Computed values

Task: estimate the r2SCAN result for LiHf3N4 [I4/mmm].
Answer: √⟨v_F²⟩ 9.07 10⁵ m/s, plasma energy along the a direction 5.39 eV, unscreened plasma frequency along b 5.39 eV and plasma energy along the c direction 4.13 eV

Q: What does r2SCAN give for hexagonal ordered Hf<sub>0.75</sub>Zr<sub>0.25</sub>N [No. 194]?
A: The √⟨v_F²⟩ is 5.89 10⁵ m/s, the plasma energy along the a direction is 3.80 eV, the unscreened plasma frequency along b is 3.80 eV and the plasma energy along the c direction is 4.24 eV.

Q: What does r2SCAN give for orthorhombic Nb<sub>12</sub>RhSn<sub>3</sub> intermetallic [No. 47]?
A: The √⟨v_F²⟩ is 2.04 10⁵ m/s, the plasma energy along the a direction is 2.34 eV, the unscreened plasma frequency along b is 2.39 eV and the plasma energy along the c direction is 1.87 eV.

Task: estimate the r2SCAN result for CaGe2 [P63mc].
Answer: √⟨v_F²⟩ 4.50 10⁵ m/s, plasma energy along the a direction 1.53 eV, unscreened plasma frequency along b 1.53 eV and plasma energy along the c direction 1.42 eV

Q: What does r2SCAN give for Ti3TaC4 [Pm-3m]?
A: The √⟨v_F²⟩ is 7.15 10⁵ m/s, the plasma energy along the a direction is 5.21 eV, the unscreened plasma frequency along b is 5.21 eV and the plasma energy along the c direction is 5.21 eV.

Q: What does r2SCAN give for tetragonal Ti<sub>2</sub>VPd intermetallic [No. 123]?
A: The √⟨v_F²⟩ is 2.44 10⁵ m/s, the plasma energy along the a direction is 3.18 eV, the unscreened plasma frequency along b is 3.18 eV and the plasma energy along the c direction is 2.35 eV.

Task: estimate the r2SCAN result for Ba2Nb5O9 [P4/mmm].
Answer: √⟨v_F²⟩ 5.75 10⁵ m/s, plasma energy along the a direction 3.65 eV, unscreened plasma frequency along b 3.65 eV and plasma energy along the c direction 1.18 eV

Q: What does r2SCAN give for Pd3Se2 [R32]?
A: The √⟨v_F²⟩ is 4.77 10⁵ m/s, the plasma energy along the a direction is 3.39 eV, the unscreened plasma frequency along b is 3.39 eV and the plasma energy along the c direction is 3.49 eV.

Task: estimate the r2SCAN result for cubic barium platinum silicide BaPtSi [No. 198].
Answer: √⟨v_F²⟩ 5.34 10⁵ m/s, plasma energy along the a direction 2.49 eV, unscreened plasma frequency along b 2.49 eV and plasma energy along the c direction 2.49 eV

Task: estimate the r2SCAN result for monoclinic Sc<sub>2</sub>Mo intermetallic [No. 12].
Answer: √⟨v_F²⟩ 2.43 10⁵ m/s, plasma energy along the a direction 2.39 eV, unscreened plasma frequency along b 2.56 eV and plasma energy along the c direction 2.23 eV

Task: estimate the r2SCAN result for tetragonal tantalum selenide Ta<sub>2</sub>Se [No. 129].
Answer: √⟨v_F²⟩ 2.86 10⁵ m/s, plasma energy along the a direction 2.99 eV, unscreened plasma frequency along b 2.99 eV, plasma energy along the c direction 2.19 eV and r2SCAN mean in-plane plasma frequency ω<sub>p</sub>,∥ 2.99 eV

Task: estimate the r2SCAN result for A15 Mo<sub>3</sub>Si [No. 223].
Answer: √⟨v_F²⟩ 6.43 10⁵ m/s, plasma energy along the a direction 5.75 eV, unscreened plasma frequency along b 5.75 eV and plasma energy along the c direction 5.75 eV

Task: estimate the r2SCAN result for tetragonal ordered Ag<sub>2</sub>Te<sub>0.5</sub>Se<sub>2.5</sub> [No. 87].
Answer: √⟨v_F²⟩ 5.47 10⁵ m/s

Q: What does r2SCAN give for orthorhombic Sc<sub>5</sub>NbRu<sub>6</sub> intermetallic [No. 71]?
A: The √⟨v_F²⟩ is 6.03 10⁵ m/s, the plasma energy along the a direction is 5.40 eV, the unscreened plasma frequency along b is 6.26 eV and the plasma energy along the c direction is 5.58 eV.

Q: What does r2SCAN give for HfTa2N [P4/nmm]?
A: The √⟨v_F²⟩ is 4.76 10⁵ m/s, the plasma energy along the a direction is 5.19 eV, the unscreened plasma frequency along b is 5.19 eV and the plasma energy along the c direction is 3.79 eV.

Q: What does r2SCAN give for tetragonal tantalum molybdenum boride TaMo<sub>2</sub>B<sub>2</sub> [No. 127]?
A: The √⟨v_F²⟩ is 4.83 10⁵ m/s, the plasma energy along the a direction is 5.27 eV, the unscreened plasma frequency along b is 5.27 eV and the plasma energy along the c direction is 4.55 eV.

Task: estimate the r2SCAN result for tetragonal titanium silicide Ti<sub>2</sub>Si [No. 140].
Answer: √⟨v_F²⟩ 3.60 10⁵ m/s, plasma energy along the a direction 2.56 eV, unscreened plasma frequency along b 2.56 eV and plasma energy along the c direction 3.88 eV

Task: estimate the r2SCAN result for orthorhombic MoNi<sub>3</sub> intermetallic [No. 59].
Answer: √⟨v_F²⟩ 2.94 10⁵ m/s, plasma energy along the a direction 2.74 eV, unscreened plasma frequency along b 5.69 eV and plasma energy along the c direction 2.40 eV

Q: What does r2SCAN give for orthorhombic scandium aluminum silicide Sc<sub>2</sub>AlSi [No. 38]?
A: The √⟨v_F²⟩ is 3.81 10⁵ m/s, the plasma energy along the a direction is 4.62 eV, the unscreened plasma frequency along b is 1.83 eV and the plasma energy along the c direction is 3.01 eV.

Task: estimate the r2SCAN result for cubic Pd<sub>4</sub>Al intermetallic [No. 198].
Answer: √⟨v_F²⟩ 4.35 10⁵ m/s, plasma energy along the a direction 3.50 eV, unscreened plasma frequency along b 3.50 eV and plasma energy along the c direction 3.50 eV

Q: What does r2SCAN give for Ni2Ge [P63/mmc]?
A: The √⟨v_F²⟩ is 4.48 10⁵ m/s, the plasma energy along the a direction is 5.72 eV, the unscreened plasma frequency along b is 5.72 eV and the plasma energy along the c direction is 4.17 eV.

Q: What does r2SCAN give for tetragonal palladium germanide Pd<sub>4</sub>Ge [No. 114]?
A: The √⟨v_F²⟩ is 4.17 10⁵ m/s, the plasma energy along the a direction is 3.90 eV, the unscreened plasma frequency along b is 3.90 eV and the plasma energy along the c direction is 2.62 eV.

Task: estimate the r2SCAN result for hexagonal technetium nitride Tc<sub>2</sub>N [No. 194].
Answer: √⟨v_F²⟩ 5.09 10⁵ m/s, plasma energy along the a direction 5.36 eV, unscreened plasma frequency along b 5.36 eV and plasma energy along the c direction 5.39 eV

Task: estimate the r2SCAN result for monoclinic actinium palladium silicide AcPd<sub>2</sub>Si<sub>2</sub> [No. 15].
Answer: √⟨v_F²⟩ 4.75 10⁵ m/s and intermediate-to-minimum plasma frequency ratio 1.6

Q: What does r2SCAN give for NbNiB2 [Pnma]?
A: The √⟨v_F²⟩ is 3.73 10⁵ m/s, the plasma energy along the a direction is 3.63 eV, the unscreened plasma frequency along b is 2.95 eV and the plasma energy along the c direction is 1.92 eV.

Task: estimate the r2SCAN result for tetragonal tantalum niobium boride TaNb<sub>2</sub>B<sub>2</sub> [No. 127].
Answer: √⟨v_F²⟩ 6.27 10⁵ m/s, plasma energy along the a direction 4.12 eV, unscreened plasma frequency along b 4.12 eV and plasma energy along the c direction 5.47 eV

Task: estimate the r2SCAN result for MoBe [Cmcm].
Answer: √⟨v_F²⟩ 4.88 10⁵ m/s, plasma energy along the a direction 2.57 eV, unscreened plasma frequency along b 3.51 eV and plasma energy along the c direction 2.98 eV

Q: What does r2SCAN give for Pt2Mo-type MoNi2 [Immm]?
A: The √⟨v_F²⟩ is 4.43 10⁵ m/s, the plasma energy along the a direction is 6.95 eV, the unscreened plasma frequency along b is 4.80 eV and the plasma energy along the c direction is 4.08 eV.

Task: estimate the r2SCAN result for Cr3Si-type Mo<sub>3</sub>Os.
Answer: √⟨v_F²⟩ 4.14 10⁵ m/s, plasma energy along the a direction 5.09 eV, unscreened plasma frequency along b 5.09 eV and plasma energy along the c direction 5.09 eV

Q: What does r2SCAN give for C14 VBe<sub>2</sub>?
A: The √⟨v_F²⟩ is 2.38 10⁵ m/s.

Q: What does r2SCAN give for C54 TiSi<sub>2</sub>?
A: The √⟨v_F²⟩ is 6.53 10⁵ m/s, the plasma energy along the a direction is 5.41 eV, the unscreened plasma frequency along b is 5.46 eV and the plasma energy along the c direction is 5.12 eV.

Q: What does r2SCAN give for cubic magnesium hafnium nitride MgHf<sub>3</sub>N<sub>4</sub> [No. 221]?
A: The √⟨v_F²⟩ is 11.70 10⁵ m/s, the plasma energy along the a direction is 6.71 eV, the unscreened plasma frequency along b is 6.71 eV and the plasma energy along the c direction is 6.71 eV.